First-principles data

According to RPBE//rev-vdW-DF2, surface dissociation of adsorbed O₂ to 2 adsorbed O atoms on the silicon-terminated (111) facet of CoSi₂ (remark: it probably has a faster way to split; no saddle, as the path falls straight to the products; a reactant or product has no intact minimum) has a maximum energy along the proposed reaction path, relative to the gas-phase reactant of -1.38 eV.